r²SCAN+rVV10 gives CdP2 (010) [Pna21]/Bi12SiO20 (100) [I23] a shortest nearest-neighbor distance across the interface of 1.64 Å.